monoclinic In2AsSb [Cm]; GGA-PBEsol; volume 31.1 Å³/atom
tetragonal Ca3HfTiO7 [I4mm], pressurized to 4 GPa; SevenNet-l3i5 (machine-learned potential); volume 13.0 Å³/atom